Zn2GaZr2N5 [R3m]
functional: HSE06
calculated band gap: 3.05 eV

K2CuAlSb2 [No. 72]
functional: HSE06
calculated band gap: 0.43 eV